An O atom (bonded to 1 In, 1 Ga and 1 Zn; 2.14 Å from the defect) at interstitial H (charge +1; as a hydroxyl; nearest metals In at 2.8 Å, Zn at 2.9 Å, In at 3.0 Å, Zn at 3.0 Å and In at 3.1 Å) in amorphous InGaZnO4 of low density (5.24 g/cm³) was studied in r2SCAN meta-GGA (remark: such values missed their lab check; a learned potential made the glass; includes a lasting rearrangement of the glass), where its ¹⁷O QCC (C_Q) equals 4.82 MHz and its asymmetry parameter of the nuclear quadrupole interaction equals 0.67. Within LAK on r2SCAN geometries, an O atom (bonded to 1 In, 1 Ga and 2 Zn; 2.88 Å from the defect) at interstitial H (charge -1; as H on metal; nearest metals Ga at 1.8 Å, Zn at 1.9 Å, In at 2.0 Å, Ga at 3.3 Å and Zn at 3.7 Å) in amorphous In-Ga-Zn-O (In:Ga:Zn = 2:2:1) (remark: such values missed their lab check; a learned potential made the glass; usually not the lowest form at this charge) is found to have a ¹⁷O QCC (C_Q) of -3.48 MHz. Within HSE06 on r2SCAN geometries, an O atom (bonded to 2 In, 1 Ga and 1 Zn at 1.92 to 2.20 Å) in amorphous In-Ga-Zn oxide (In:Ga:Zn = 4:2:3) (defect-free, quenched sample 1) (remark: such values missed their lab check; a learned potential made the glass) is found to have a ¹⁷O QCC (C_Q) of 2.06 MHz. Within LAK on r2SCAN geometries, an O atom (bonded to 3 In and 1 Zn at 2.01 to 2.36 Å) in amorphous In-Ga-Zn oxide (In:Ga:Zn = 10:1:1) (defect-free, quenched sample 1) (remark: such values missed their lab check; a learned potential made the glass) is found to have a ¹⁷O QCC (C_Q) of -2.61 MHz. Within HSE06 on r2SCAN geometries, an O atom (bonded to 1 Ga and 2 Zn; 3.71 Å from the defect) at an O vacancy holding two H (charge +2; as one H on metal and a hydroxyl; the missing O was bonded to 4 Zn; nearest metals Zn at 2.1 Å, Zn at 2.2 Å, Zn at 2.3 Å, Zn at 2.8 Å and Zn at 3.7 Å) in amorphous gallium zinc oxide with an atomic Ga:Zn ratio of 1:5 (remark: such values missed their lab check; a learned potential made the glass) is found to have a ¹⁷O QCC (C_Q) of 6.19 MHz. Within LAK on r2SCAN geometries, an O atom (bonded to 2 Ga and 1 Zn; 3.70 Å from the defect) at interstitial H (charge -1; as H on metal; nearest metals In at 1.8 Å, In at 2.6 Å, In at 3.2 Å, In at 3.4 Å and Ga at 3.4 Å) in amorphous In-Ga-Zn-O (In:Ga:Zn = 1:2:1) (remark: such values missed their lab check; a learned potential made the glass; usually not the lowest form at this charge; the sign means little, as η is near 1) is found to have a ¹⁷O QCC (C_Q) of -4.93 MHz. An O atom (bonded to 4 Zn at 1.98 to 2.01 Å) in amorphous In-Zn oxide (In:Zn = 1:3) (defect-free, quenched sample 2) was studied in r2SCAN meta-GGA (remark: such values missed their lab check; a learned potential made the glass), where its ¹⁷O QCC (C_Q) equals 1.77 MHz and its asymmetry parameter of the nuclear quadrupole interaction equals 0.15. An O atom (bonded to 2 In, 1 Ga and 1 Zn; 2.52 Å from the defect) at an O vacancy holding one H (charge +1; as H on metal; the missing O was bonded to 1 In, 1 Ga and 2 Zn; nearest metals Zn at 2.0 Å, Zn at 2.0 Å, Ga at 2.2 Å, In at 2.9 Å and Zn at 3.1 Å) in amorphous In-Ga-Zn oxide (In:Ga:Zn = 2:1:2) was studied in r2SCAN meta-GGA (remark: such values missed their lab check; a learned potential made the glass; includes a lasting rearrangement of the glass), where its ¹⁷O QCC (C_Q) equals 2.86 MHz and its asymmetry parameter of the nuclear quadrupole interaction equals 0.85. An O atom (bonded to 1 Ga and 3 Zn at 1.85 to 2.10 Å) (the higher in coupling of 2 such) in amorphous In-Ga-Zn oxide (In:Ga:Zn = 1:1:4) (defect-free, quenched sample 1) was studied in r2SCAN with semicore states (remark: such values missed their lab check; a learned potential made the glass), where its ¹⁷O QCC (C_Q) equals 2.33 MHz. Within r2SCAN meta-GGA, an O atom (of a hydroxyl; neighbours In at 2.14 Å (which has 6 O), In at 2.25 Å (6 O), In at 2.27 Å (6 O); H at 0.995 Å; 0.99 Å from the defect) at an O vacancy holding two H (charge +2; as one H on metal and a hydroxyl; the missing O was bonded to 1 In and 2 Ga; nearest metals In at 1.8 Å, Ga at 1.8 Å, Ga at 2.7 Å, Ga at 2.9 Å and Ga at 3.5 Å) in amorphous indium gallium oxide with an atomic In:Ga ratio of 3:1 (remark: such values missed their lab check; a learned potential made the glass) is found to have a ¹⁷O QCC (C_Q) of -4.51 MHz and an asymmetry parameter of the nuclear quadrupole interaction of 0.49. Within HSE06 on r2SCAN geometries, an O atom (bonded to 4 In; 2.64 Å from the defect) at interstitial H (charge -1; as H on metal; nearest metals In at 1.9 Å, In at 2.0 Å, In at 2.7 Å, In at 2.9 Å and In at 3.4 Å) in amorphous indium zinc oxide with an atomic In:Zn ratio of 5:1 (remark: such values missed their lab check; a learned potential made the glass; usually not the lowest form at this charge; includes a lasting rearrangement of the glass) is found to have a ¹⁷O QCC (C_Q) of -3.09 MHz. Within LAK on r2SCAN geometries, an O atom (bonded to 2 In and 2 Zn at 1.98 to 2.11 Å) in amorphous indium zinc oxide with an atomic In:Zn ratio of 1:1 (no defects, quench #2) (remark: such values missed their lab check; a learned potential made the glass) is found to have a ¹⁷O QCC (C_Q) of 2.21 MHz. An O atom (bonded to 2 In and 1 Ga; 2.66 Å from the defect) at interstitial H (charge +1; as a hydroxyl; nearest metals In at 2.6 Å, In at 2.6 Å, In at 2.9 Å, In at 3.2 Å and Ga at 3.4 Å) in amorphous indium gallium oxide with an atomic In:Ga ratio of 2:1 was studied in r2SCAN meta-GGA (remark: such values missed their lab check; a learned potential made the glass), where its ¹⁷O QCC (C_Q) equals 4.59 MHz and its asymmetry parameter of the nuclear quadrupole interaction equals 0.41. An O atom (neighbours In at 2.09 Å (which has 5 O), In at 2.12 Å (6 O), In at 2.17 Å (6 O), In at 2.30 Å (5 O); 2.61 Å from the defect) at interstitial H (charge -1; as H on metal; nearest metals In at 1.9 Å, In at 2.0 Å, In at 2.9 Å, In at 3.1 Å and In at 3.1 Å) in amorphous In₂O₃ was studied in r2SCAN meta-GGA (remark: such values missed their lab check; a learned potential made the glass; usually not the lowest form at this charge), where its ¹⁷O QCC (C_Q) equals -3.49 MHz and its asymmetry parameter of the nuclear quadrupole interaction equals 0.73. Within r2SCAN meta-GGA, an O atom (bonded to 3 In; 3.05 Å from the defect) at interstitial H (charge +1; as a hydroxyl; nearest metals Ga at 2.5 Å, In at 2.6 Å, In at 2.6 Å, Zn at 2.8 Å and In at 2.9 Å) in amorphous In-Ga-Zn oxide (In:Ga:Zn = 2:1:1) (remark: such values missed their lab check; a learned potential made the glass; the sign means little, as η is near 1) is found to have a ¹⁷O QCC (C_Q) of 3.68 MHz and an asymmetry parameter of the nuclear quadrupole interaction of 0.97. An O atom (bonded to 3 Ga; 2.83 Å from the defect) at interstitial H (charge +1; as a hydroxyl; nearest metals Ga at 2.5 Å, Ga at 2.6 Å, Ga at 2.9 Å, Ga at 3.0 Å and Ga at 3.3 Å) in amorphous Ga2O3 was studied in r2SCAN meta-GGA (remark: such values missed their lab check; a learned potential made the glass), where its ¹⁷O QCC (C_Q) equals 5.17 MHz and its asymmetry parameter of the nuclear quadrupole interaction equals 0.52. Within r2SCAN with semicore states, an O atom (bonded to 1 In and 3 Zn at 2.02 to 2.10 Å) in amorphous In-Ga-Zn-O (In:Ga:Zn = 1:3:2) (no defects, quench #4) (remark: such values missed their lab check; a learned potential made the glass) is found to have a ¹⁷O QCC (C_Q) of -1.94 MHz. An O atom (neighbours Ga at 1.97 Å (which has 5 O), In at 2.13 Å (6 O), In at 2.19 Å (6 O); 2.42 Å from the defect) at interstitial H (charge -1; as H on metal; nearest metals Ga at 1.6 Å, Ga at 2.0 Å, Ga at 2.8 Å, In at 3.2 Å and In at 3.2 Å) in amorphous indium gallium oxide with an atomic In:Ga ratio of 1:1 was studied in LAK on r2SCAN geometries (remark: such values missed their lab check; a learned potential made the glass; usually not the lowest form at this charge), where its ¹⁷O QCC (C_Q) equals 3.37 MHz and its asymmetry parameter of the nuclear quadrupole interaction equals 0.29.